Relaxed structures from a DFT study of interstitial C near the interface of SiO2 on the polar faces of 4H-SiC (model 3)

They can include metastable forms and reference structures, such as a clean host or a free molecule. Learned potentials proposed many of the starting structures, and made any amorphous part.

A periodic cell (C92H8O62Si119, charge -1, net moment 1 μB), relaxed in HSE06:
281
Lattice="11.0972 0 0 -0.4268 11.089 0 -0.2774 0.1456 26.3739" pbc="T T T"
C 4.116 4.468 0.637
C 3.322 7.481 0.6
C 0.033 0.056 0.726
C 8.054 0.804 0.703
C 5.038 1.524 0.734
C 7.135 3.771 0.717
C 5.539 9.67 0.735
C 1.96 2.182 0.781
C 10.136 3.032 0.76
C 1.159 5.231 0.767
C 9.276 6 0.824
C 6.306 6.71 0.824
C 0.331 8.176 0.79
C 2.425 10.414 0.838
C 8.396 8.97 0.948
Si 9.776 1.275 1.294
Si 6.747 2.025 1.332
Si 3.72 2.733 1.276
Si 8.846 4.259 1.347
Si 5.839 4.981 1.336
Si 2.881 5.746 1.272
Si 5.038 7.989 1.331
Si 10.172 9.438 1.349
Si 4.222 10.863 1.278
Si 0.734 3.506 1.362
Si -0.109 6.468 1.378
Si 2.042 8.654 1.354
Si 7.997 7.21 1.45
Si 7.138 10.214 1.462
Si 1.623 0.528 1.624
C 9.732 1.278 3.221
C 6.724 2.022 3.229
C 3.717 2.754 3.198
C 8.851 4.239 3.244
C 5.85 4.973 3.229
C 2.886 5.73 3.193
C 5.009 7.942 3.239
C 4.159 10.891 3.222
C 0.746 3.502 3.254
C -0.103 6.461 3.266
C 7.999 7.193 3.317
C 2.038 8.664 3.257
C 10.154 9.421 3.262
C 7.151 10.188 3.329
C 1.603 0.537 3.418
Si 5.431 3.251 3.841
Si 2.458 4.003 3.842
Si 4.581 6.22 3.85
Si 6.282 0.305 3.886
Si 3.336 1.038 3.897
Si 0.309 1.792 3.916
Si 8.437 2.507 3.852
Si 10.562 4.739 3.875
Si 7.564 5.463 3.879
Si 1.609 6.946 3.871
Si 9.717 7.697 3.892
Si 6.714 8.44 3.889
Si 3.739 9.173 3.87
Si 0.751 9.875 3.929
Si 8.875 10.653 3.889
C 5.435 3.253 5.743
C 2.458 4.002 5.749
C 6.288 0.3 5.778
C 3.318 1.043 5.787
C 0.318 1.789 5.799
C 8.433 2.509 5.755
C 10.568 4.74 5.772
C 7.57 5.464 5.771
C 4.582 6.214 5.751
C 1.608 6.95 5.771
C 9.718 7.697 5.787
C 6.715 8.428 5.78
C 3.731 9.174 5.773
C 0.752 9.897 5.816
C 8.872 10.647 5.787
Si 1.603 0.549 6.407
Si 9.712 1.283 6.394
Si 6.718 2.023 6.367
Si 3.733 2.771 6.378
Si 0.754 3.514 6.393
Si 8.861 4.238 6.373
Si 5.858 4.979 6.367
Si 2.883 5.722 6.383
Si -0.098 6.466 6.396
Si 8.004 7.197 6.38
Si 5.006 7.936 6.383
Si 2.034 8.669 6.411
Si 10.141 9.414 6.422
Si 7.153 10.152 6.383
Si 4.16 10.894 6.396
C 1.598 0.552 8.307
C 9.715 1.281 8.272
C 6.718 2.021 8.251
C 3.727 2.771 8.263
C 0.758 3.513 8.286
C 8.871 4.246 8.256
C 5.857 4.983 8.254
C 2.876 5.724 8.277
C -0.093 6.475 8.29
C 8.013 7.2 8.265
C 5.003 7.933 8.273
C 2.028 8.675 8.306
C 10.144 9.418 8.315
C 7.155 10.142 8.272
C 4.154 10.891 8.279
Si 7.155 3.753 8.845
Si 10.985 0.057 8.939
Si 8.006 0.783 8.869
Si 4.998 1.536 8.878
Si 2.034 2.281 8.926
Si 10.145 3.002 8.886
Si 4.146 4.489 8.894
Si 1.175 5.239 8.92
Si 9.298 5.978 8.89
Si 6.304 6.713 8.871
Si 3.299 7.439 8.926
Si 8.442 8.914 8.925
Si 5.44 9.659 8.886
Si 2.449 10.4 8.922
Si 0.326 8.194 8.955
C 8.001 0.771 10.739
C 7.162 3.755 10.708
C 6.314 6.717 10.747
C 4.987 1.536 10.761
C 2.037 2.291 10.838
C 10.146 2.993 10.766
C 4.138 4.491 10.785
C 1.167 5.243 10.82
C 9.318 5.983 10.775
C 3.291 7.436 10.835
C 8.454 8.903 10.837
C 5.437 9.653 10.767
C 2.443 10.406 10.817
C 10.977 0.066 10.851
C 0.332 8.209 10.878
Si 6.718 2.021 11.28
Si 8.882 4.249 11.32
Si 5.871 4.986 11.297
Si 1.598 0.562 11.445
Si 9.663 1.294 11.433
Si 0.732 3.521 11.424
Si 8.021 7.158 11.434
Si 5.019 7.924 11.378
Si 7.152 10.137 11.376
Si 4.161 10.889 11.385
Si 3.755 2.782 11.47
Si 2.862 5.705 11.473
Si -0.091 6.478 11.478
Si 2.044 8.698 11.5
Si 10.146 9.439 11.52
C 6.711 1.996 13.089
C 8.912 4.262 13.145
C 5.853 4.99 13.109
C 5.026 7.891 13.245
C 7.138 10.11 13.243
C 1.599 0.6 13.33
C 0.701 3.532 13.307
C 4.177 10.88 13.265
C 9.606 1.309 13.36
C 3.792 2.79 13.445
C 2.854 5.685 13.424
C -0.065 6.497 13.403
C 8.026 7.108 13.355
C 2.079 8.73 13.439
C 10.153 9.469 13.482
Si 6.311 0.323 13.741
Si 4.623 6.151 13.82
Si 6.74 8.354 13.821
Si 3.358 1.032 13.911
Si 0.233 1.808 13.852
Si 8.276 2.659 13.853
Si 5.644 3.306 13.877
Si 10.508 4.776 13.928
Si 7.529 5.269 13.871
Si 2.387 3.924 14.038
Si 9.708 7.693 14.017
Si 3.858 9.159 13.966
Si 8.77 10.666 13.987
Si 1.651 7.006 14.051
Si 0.808 10.005 14.077
C 7.156 3.732 15.087
O 6.39 0.489 15.355
O 4.821 5.985 15.421
O 6.726 8.251 15.443
O 3.426 0.864 15.532
O 0.082 1.897 15.464
H 9.679 7.67 15.498
O 10.211 4.874 15.572
O 4.242 9.102 15.598
O 8.436 10.674 15.616
O 2.054 3.651 15.672
O 1.79 7.209 15.688
O 1.028 10.263 15.722
H 7.158 3.718 16.169
Si 7.07 11.075 16.41
Si 1.018 2.671 16.523
Si 5.573 8.701 16.483
Si 2.414 0.192 16.596
Si 4.732 6.001 17.014
Si 10.549 4.926 17.163
O 7.798 1.246 17.341
O 1.709 1.467 17.33
Si 1.906 6.795 17.253
O 6.307 9.917 17.268
O 0.032 3.459 17.533
O 5.484 4.681 17.537
O 0.643 5.899 17.532
O 3.215 5.901 17.5
O 5.3 7.457 17.482
O 2.774 10.585 17.804
O 9.423 5.525 18.171
O 1.88 7.886 18.444
Si 7.585 1.646 18.863
O 7.116 3.2 18.967
Si 5.755 4.085 19.015
O 10.558 7.806 19.404
Si 2.675 10.578 19.422
O 4.518 3.193 19.539
Si 9.672 6.44 19.528
O 6.454 0.765 19.617
O 8.999 1.319 19.578
Si 0.978 8.304 19.746
O 1.238 9.91 19.83
O 5.907 5.409 19.899
O 3.903 9.628 19.886
O 8.189 6.83 20
O 3.178 0.973 20.078
O 5.965 7.949 20.597
Si 3.918 2.263 20.732
O 10.46 5.585 20.651
Si 6.746 6.543 20.659
Si 9.176 1.697 21.136
O 9.659 3.212 21.062
Si 4.848 9.023 21.062
Si 6.332 0.737 21.248
O 1.422 7.738 21.209
O 5.128 1.726 21.666
O 2.958 3.154 21.665
O 5.594 10.317 21.689
O 7.723 1.364 21.818
Si 10.373 4.444 21.782
O 10.29 0.943 21.998
O 3.875 8.208 22.039
O 2.783 5.77 22.13
O 6.953 5.853 22.112
Si 2.541 7.364 22.335
O 0.71 4.157 22.438
Si 2.313 4.297 22.609
O 9.127 9.724 22.71
O 9.359 4.796 22.974
Si 8.102 5.755 23.235
O 8.778 7.209 23.254
Si 9.642 11.135 23.316
Si 8.256 8.683 23.588
O 6.679 8.842 23.679
O 2.218 7.693 23.917
O -0.028 11.132 24.071
O 2.722 4.141 24.179
O 9.043 0.624 24.413
O 7.471 5.212 24.614
O 7.44 2.524 24.711
O 5.246 3.867 24.696
O 6.01 11.139 24.697
O 4.157 6.257 24.781
O 4.483 8.835 24.784
Si 3.932 4.699 25.134
Si 3.413 7.682 25.086
O 8.787 8.943 25.113
Si 7.661 0.982 25.195
Si 6.769 3.882 25.245
Si 5.961 9.524 25.162
Si 0.859 0.42 25.56
O 1.39 1.989 25.749
O 1.773 10.57 25.797
C 7.719 9.16 25.927
H 4.772 1.643 26.01
H 9.89 3.202 26.037
H 0.827 5.363 26.044
H 8.981 6.187 26.105
H 6.101 6.848 26.105
H 0.052 8.304 26.068

A periodic cell (C92H8O62Si119, charge -2), relaxed in HSE06:
281
Lattice="11.0972 0 0 -0.4268 11.089 0 -0.2774 0.1456 26.3739" pbc="T T T"
C 7.999 0.763 0.661
C 10.092 2.978 0.737
C 7.14 3.773 0.703
C 4.117 4.496 0.661
C 5.471 9.625 0.728
C -0.393 11.015 0.697
C 5.042 1.534 0.774
C 1.17 5.251 0.77
C 9.308 5.961 0.823
C 6.295 6.706 0.805
C 3.28 7.487 0.769
C 0.4 8.165 0.818
C 8.489 8.949 0.838
C 2.443 10.433 0.83
C 2.057 2.222 0.885
Si 0.767 3.465 1.142
Si 9.779 1.206 1.204
Si 6.747 2.027 1.329
Si 3.737 2.771 1.33
Si 8.86 4.226 1.347
Si 5.835 4.978 1.326
Si 2.866 5.757 1.331
Si 4.187 10.891 1.333
Si -0.076 6.46 1.385
Si 8.018 7.183 1.372
Si 4.976 7.926 1.356
Si 7.149 10.161 1.371
Si 1.62 0.555 1.489
Si 2.067 8.669 1.456
Si 10.225 9.387 1.457
C 9.736 1.256 3.169
C 6.74 2.024 3.225
C 3.747 2.769 3.241
C 0.725 3.525 3.228
C 8.857 4.24 3.242
C 5.861 4.979 3.227
C 2.882 5.725 3.241
C 4.176 10.891 3.243
C 1.607 0.554 3.347
C -0.094 6.472 3.279
C 8.018 7.209 3.261
C 5.022 7.94 3.261
C 2.05 8.704 3.332
C 10.17 9.409 3.323
C 7.163 10.158 3.256
Si 8.461 2.501 3.824
Si 5.447 3.256 3.85
Si 2.429 3.994 3.831
Si 6.307 0.302 3.858
Si 3.326 1.049 3.875
Si 0.323 1.816 3.85
Si 10.582 4.732 3.859
Si 7.578 5.469 3.851
Si 4.583 6.212 3.858
Si 1.615 6.957 3.886
Si 9.729 7.687 3.9
Si 6.727 8.429 3.868
Si 3.758 9.175 3.896
Si 0.769 9.922 3.941
Si 8.881 10.653 3.865
C 8.452 2.51 5.738
C 6.31 0.296 5.759
C 3.327 1.042 5.778
C 0.326 1.787 5.77
C 5.458 3.256 5.751
C 2.465 3.999 5.753
C 10.575 4.75 5.772
C 7.584 5.476 5.754
C 4.596 6.214 5.76
C 1.617 6.958 5.786
C 9.725 7.696 5.793
C 6.734 8.429 5.768
C 3.753 9.176 5.792
C 0.763 9.914 5.828
C 8.873 10.65 5.769
Si 1.611 0.562 6.394
Si 9.729 1.286 6.369
Si 6.74 2.023 6.351
Si 3.744 2.773 6.362
Si 0.76 3.512 6.369
Si 8.875 4.244 6.352
Si 5.875 4.983 6.359
Si 2.891 5.718 6.375
Si -0.089 6.465 6.392
Si 8.017 7.2 6.374
Si 5.025 7.935 6.38
Si 2.045 8.678 6.407
Si 10.15 9.42 6.406
Si 7.166 10.151 6.371
Si 4.177 10.9 6.383
C 6.736 2.018 8.241
C 8.882 4.246 8.244
C 1.614 0.558 8.301
C 9.729 1.28 8.258
C 3.745 2.771 8.255
C 0.77 3.511 8.275
C 5.875 4.985 8.25
C 2.892 5.725 8.274
C -0.08 6.477 8.289
C 8.024 7.202 8.263
C 5.022 7.934 8.274
C 2.044 8.679 8.305
C 10.154 9.421 8.307
C 7.169 10.141 8.266
C 4.175 10.896 8.273
Si 7.169 3.752 8.832
Si 11.001 0.059 8.923
Si 8.024 0.782 8.857
Si 5.016 1.539 8.866
Si 2.051 2.285 8.91
Si 10.159 3.002 8.866
Si 4.163 4.488 8.88
Si 1.19 5.236 8.903
Si 9.311 5.977 8.875
Si 6.32 6.712 8.867
Si 3.316 7.44 8.915
Si 0.34 8.198 8.939
Si 8.455 8.915 8.917
Si 5.456 9.66 8.88
Si 2.468 10.407 8.909
C 8.017 0.769 10.733
C 7.176 3.754 10.699
C 6.331 6.716 10.746
C -0.102 0.066 10.84
C 5.008 1.536 10.754
C 2.058 2.291 10.825
C 10.161 2.991 10.751
C 4.159 4.488 10.775
C 1.187 5.241 10.806
C 9.329 5.982 10.763
C 3.311 7.434 10.828
C 8.469 8.905 10.835
C 5.457 9.652 10.768
C 2.47 10.41 10.808
C 0.349 8.212 10.864
Si 6.736 2.021 11.271
Si 8.894 4.246 11.299
Si 5.887 4.985 11.291
Si 1.62 0.562 11.426
Si 9.68 1.293 11.418
Si 0.751 3.517 11.399
Si -0.076 6.478 11.446
Si 8.037 7.158 11.426
Si 5.036 7.921 11.376
Si 7.168 10.14 11.378
Si 4.187 10.894 11.382
Si 3.774 2.781 11.456
Si 2.885 5.7 11.455
Si 2.064 8.701 11.477
Si 10.163 9.439 11.505
C 6.731 2 13.082
C 8.924 4.258 13.123
C 5.871 4.991 13.107
C 5.045 7.887 13.249
C 1.623 0.594 13.31
C 9.625 1.306 13.347
C 0.723 3.523 13.283
C 7.157 10.114 13.255
C 4.21 10.888 13.27
C 3.812 2.788 13.437
C 2.881 5.675 13.408
C -0.05 6.489 13.363
C 8.043 7.109 13.354
C 2.1 8.727 13.411
C 10.173 9.465 13.47
Si 6.345 0.339 13.767
Si 0.255 1.799 13.825
Si 8.296 2.66 13.843
Si 4.646 6.146 13.833
Si 6.758 8.355 13.826
Si 3.378 1.03 13.9
Si 5.665 3.307 13.87
Si 10.529 4.765 13.877
Si 7.551 5.268 13.862
Si 3.875 9.164 13.947
Si 2.405 3.916 14.021
Si 1.665 6.994 13.987
Si 9.732 7.686 13.998
Si 8.796 10.665 13.986
Si 0.827 9.997 14.051
C 7.178 3.735 15.085
O 6.487 0.571 15.383
O 0.111 1.864 15.438
O 4.862 5.962 15.443
O 3.443 0.856 15.522
O 10.233 4.836 15.511
H 9.717 7.651 15.48
O 6.732 8.257 15.451
O 1.783 7.169 15.615
O 4.256 9.142 15.579
O 8.484 10.675 15.622
O 2.068 3.632 15.656
O 1.044 10.248 15.695
H 7.179 3.73 16.169
Si 7.144 11.107 16.447
Si 1.035 2.642 16.5
Si 5.579 8.747 16.473
Si 2.429 0.169 16.574
Si 4.737 6.053 17.037
Si 10.548 4.878 17.096
Si 1.887 6.758 17.165
O 1.725 1.442 17.314
O 6.326 9.951 17.258
O 7.973 1.183 17.47
O 0.023 3.416 17.492
O 0.647 5.842 17.481
O 3.207 5.9 17.466
O 5.254 7.529 17.482
O 5.528 4.838 17.714
O 2.776 10.539 17.775
O 9.38 5.49 18.034
O 1.818 7.936 18.246
O 7.088 3.201 18.937
Si 7.657 1.689 18.954
Si 5.762 4.104 19.134
O 10.57 7.645 19.389
Si 2.648 10.524 19.391
Si 9.692 6.268 19.458
O 4.52 3.164 19.556
Si 0.988 8.21 19.622
O 6.561 0.726 19.662
O 9.032 1.649 19.801
O 1.228 9.818 19.798
O 3.915 9.629 19.874
O 3.101 0.941 19.987
O 8.243 6.677 20.012
O 6.004 5.259 20.224
O 10.475 5.179 20.373
O 6 7.909 20.493
Si 3.852 2.197 20.69
Si 6.823 6.544 20.762
O 1.578 7.504 20.928
Si 4.868 8.957 21.009
Si 6.29 0.662 21.274
Si 9.07 1.722 21.42
O 5.005 1.561 21.627
O 2.886 3.078 21.607
O 5.647 10.21 21.701
O 7.563 1.395 21.945
O 9.547 3.185 21.855
Si 10.436 4.533 21.861
O 10.008 0.581 22.042
O 3.934 8.125 21.992
O 2.93 5.694 22.097
Si 2.567 7.279 22.21
O 7.108 6.242 22.322
O 0.779 4.242 22.481
Si 2.397 4.258 22.61
O 9.67 5.613 22.769
O 8.497 9.593 23.282
Si 8.239 5.907 23.426
Si 9.326 10.983 23.488
O 1.884 7.773 23.561
O 2.921 4.012 24.115
O -0.303 10.817 24.106
O 8.441 7.21 24.33
O 8.818 0.832 24.412
O 7.894 4.698 24.416
Si 7.844 8.685 24.456
O 6.239 8.576 24.555
O 6.796 2.398 24.729
O 5.357 4.621 24.703
O 5.788 11.046 24.705
O 3.693 9.124 24.82
O 3.408 6.439 24.88
H -0.038 7.991 24.986
Si 7.4 0.974 25.196
Si 6.717 3.924 25.223
Si 3.815 4.917 25.162
Si 2.557 7.906 25.168
Si 5.158 9.625 25.244
Si 0.306 10.399 25.549
C 0.579 8.539 25.701
O 8.429 9.351 25.802
O 1.848 10.961 25.81
O 1.164 2.874 26.05
H 9.798 3.17 26.015
H 0.874 5.462 26.048
H 4.716 1.669 26.052
H 9.058 6.123 26.107
H 6.002 6.864 26.084
